First-principles data

Within r2SCAN, Sn substituting for Bi (SnBi) in a sheet of BiZnCu (1 in 8) is found to have a substitutional energy of 0.25 eV.

Mn substituting for Ir (MnIr) in Ir2Ta2La [No. 139] (1 in 10) was studied in HSE06, where its DOS near E_F (about ±0.4 eV) equals 0.510 states/eV per atom.

Within SG4, a neutral Mo antisite on the W site (MoW) (site 1 of 2) in MoW4NbC6 [No. 187] (48-atom cell) is found to have a DOS near E_F (about ±0.4 eV) of 0.287 states/eV per atom.

Within HSE06, CaRuPb2O6 [P21/c] is found to have a DOS near E_F (about ±0.4 eV) of 0.153 states/eV per atom, a DOS spin polarization near E_F of 89.85 % and a largest local magnetic moment (spin contribution) of 1.546 μ_B.

the AlW4Ta5 (1 1 0) surface [No. 123] (6.9 Å film) was studied in PBEsol, where its computed E_g equals 0.00 eV.

Within PBEsol, TaRuGe [P-6m2] is found to have an elastic stiffness constant C13 of 107.7 GPa, an elastic stiffness constant C33 of 425.3 GPa, an elastic stiffness constant C44 of 69.47 GPa, a ν (Hill average) of 0.326, a longitudinal wave velocity of the polycrystalline aggregate of 5.304 km/s and a v_t (polycrystal) of 2.695 km/s.

Within PBEsol, a (100)-oriented slab of cobalt digermanide (about 7 Å thick, with Ni for the outermost Co) is found to have an E_vac − E_F of 4.73 eV.

Within PBEsol, Pd8CoFe2 [No. 12] (remark: doubtful) is found to have a DOS near E_F (about ±0.4 eV) of 0.897 states/eV per atom and a DOS spin polarization near E_F of -41.74 %.

K2NaBP2 [C2/m] was studied in PBEsol, where its Voigt–Reuss–Hill shear modulus equals 8.97 GPa, its E_VRH equals 23.66 GPa, its ν (Hill average) equals 0.319, its longitudinal wave velocity of the polycrystalline aggregate equals 4.297 km/s, its v_t (polycrystal) equals 2.214 km/s and its Debye temperature (elastic) equals 248.2 K.

Within PET-OMat-S+D3(BJ) (machine-learned potential), the Bi2Se2Te (0 1 0) surface [No. 71] (8.7 Å film) is found to have a surface energy of 0.36 J m⁻².

Within r²SCAN+D3(BJ), Ge substituting for As (GeAs) in Cu3AsS2Se2 [No. 42] (1 in 4) is found to have a DOS near E_F (about ±0.4 eV) of 0.325 states/eV per atom.

Within r2SCAN, Mn substituting for Fe (site 1 of 4) in Fe4Co4PtNi [P4mm] (1 in 16) is found to have a DOS near E_F (about ±0.4 eV) of 0.448 states/eV per atom, a DOS spin polarization near E_F of -42.26 %, a total spin moment per cell of 80.6 μ_B and a largest local magnetic moment (spin contribution) of 3.449 μ_B.

Within SCAN, the (111) surface of vacancy-ordered double perovskite Cs2TeCl6 [Fm-3m] (18.1 Å film) is found to have a VBM depth below vacuum of 6.28 eV.

P substituting for Se (PSe) (site 1 of 3) in ZnHg5S3Se3 [No. 156] (1 in 9) was studied in r2SCAN, where its substitutional energy equals 1.27 eV.

Within PBEsol, a neutral vacancy (VZr) in zirconium [No. 225] (27-atom cell) is found to have a DOS near E_F (about ±0.4 eV) of 1.388 states/eV per atom.

the AuCuRb2Cl6 (1 0 0) surface [No. 139] (3.5 Å film) was studied in HSE06, where its VBM depth below vacuum equals 6.48 eV.

Within r2SCAN, P substituting for Ge (PGe) in MgCaGe [No. 62] (1 in 8) is found to have a substitutional energy of -0.56 eV.

Ta substituting for Hf (TaHf) (next to 2 Se and 4 Te) in Hf4SSe4Te3 [No. 1] (1 in 8) was studied in rVV10 (remark: doubtful: it relaxed to a cell whose proportions differ from the given one's by over 8%), where its DOS near E_F (about ±0.4 eV) equals 0.297 states/eV per atom.

Within HSE06, a neutral Ti antisite on the In site (TiIn) in InTiHf2C [No. 123] (30-atom cell, from the pure elements) (remark: doubtful: it includes the strain energy of another functional's geometry) is found to have a formation energy of 0.58 eV.

Hf2C [R-3m] was studied in PBEsol, where its ΔE_f equals -0.70 eV per atom.

Ni substituting for Ir (NiIr) in CoIrRu2 [No. 187] (12.5% Ni) was studied in r2SCAN, where its DOS near E_F (about ±0.4 eV) equals 1.025 states/eV per atom, its DOS spin polarization near E_F equals 1.62 %, its total spin moment per cell equals 14.67 μ_B and its largest local magnetic moment (spin contribution) equals 1.770 μ_B.

Within HSE06+D3(BJ), a neutral Xe interstitial in LiZnCl3 [C2/m] (30-atom cell) is found to have a computed max. energy gap near E_F of 5.307 eV and a computed energy separation between the highest filled and lowest empty states of 5.307 eV.

Within HSE06, the Bi2ZnO6 (10-11) surface [No. 162] (9.7 Å film) is found to have a computed minimum direct band gap of 1.557 eV. When Bi2ZnO6 (P42/mnm) is measured, the band gap is 1.8 eV (approximate, n-type conducting).

Within PBE0-1/3, In2MgSeSTe2 [No. 1] is found to have a computed E_g of 3.18 eV.

Within HSE06, the Ti2HfC2N (1 1 0) surface [No. 107] (6.6 Å film) is found to have an E_vac − E_F of 3.44 eV.

VCsSSe2 [No. 2] was studied in PBEsol, where its average volume per atom equals 28.0 Å³/atom.

Cl substituting for O (ClO) in BiLa2O2 [No. 139] (1 in 10) was studied in r2SCAN, where its substitutional energy equals 3.19 eV.

the Zn2Cd2KAs3 (11-20) surface [No. 166] (6.3 Å film) was studied in HSE12, where its VBM depth below vacuum equals 4.78 eV.

Within PBEsol, PdTeSe [P21/m] is found to have a ΔE_f of -0.34 eV per atom.

A (110)-oriented slab of ZnAg5Mg4 (about 9 Å thick) was studied in r2SCAN (remark: doubtful), where its DOS near E_F (about ±0.2 eV) equals 0.348 states/eV per atom.

A neutral Al vacancy defect (VAl) in AlNiScO4 [No. 74] (28-atom cell) was studied in PBEsol (remark: not the ground state), where its total spin moment per cell equals 5 μ_B and its largest local magnetic moment (spin contribution) equals 0.981 μ_B.

Within PBEsol+D3(BJ), Hg3MgTe4 [No. 160] (remark: doubtful: it includes the strain energy of another functional's geometry) is found to have a ΔE_f of -0.19 eV per atom.